Calculated properties

We ran vdW-DF2 on CoNi2 (space group No. 12) (-3% uniaxial deformation along [010], cell otherwise fixed) and found that its density of states within about 0.2 eV of the Fermi level is 1.027 states/eV per atom, its spin polarisation near the Fermi level is -69.86 % and its largest spin moment on one atom is 1.564 μB.
We ran rev-vdW-DF2 on InSb (space group P-6m2) (on the lattice of InBi) and found that its density of states within about 0.2 eV of the Fermi level is 0.592 states/eV per atom and its mean Fermi velocity is 8.744 10⁵ m/s.
When FeBr4 (space group No. 121) is calculated with LDA, the density of states within about 0.2 eV of the Fermi level is 0.842 states/eV per atom, the spin polarisation near the Fermi level is 98.38 % and the largest spin moment on one atom is 3.340 μB.
We ran r2SCAN on CuMnO2 (space group No. 2) (ε_biax = +2% in the (001) plane) and found that its mean electron mass is 1.06 electron masses.
We ran WC on CaTiCl6 (space group No. 166) (remark: doubtful: it relaxed to a cell whose proportions differ from the given one's by over 8%) and found that its volume is 32.1 Å³ per atom.
When Mg2HfIn (space group No. 123) is calculated with HSEsol, the theoretical band gap is 0.00 eV.
We ran BEEF-vdW on Ba2AuAg3Sn4 (space group P-4m2) and found that its volume is 28.2 Å³ per atom.
When CuCN2 (space group R-3m) is calculated with PET-OMAD-S (machine-learned potential), the lowest optical phonon at the zone centre (negative if imaginary) is 156.8 cm⁻¹.
When Be2Mg3SSe4 (space group No. 119) is calculated with PBEsol, the volume is 21.4 Å³ per atom.
When Ga3BP4 (space group No. 121) (6 GPa) is calculated with r2SCAN, the mean electron mass is 0.32 electron masses.
We ran HSE06+D3(BJ) on ordered Hf0.5Ti0.5Se2 (space group No. 15) (remark: doubtful: it includes the strain energy of another functional's geometry) and found that its energy of formation is -1.38 eV per atom.
When Ti4NiAg (space group No. 123) is calculated with HSEsol, the volume is 15.3 Å³ per atom.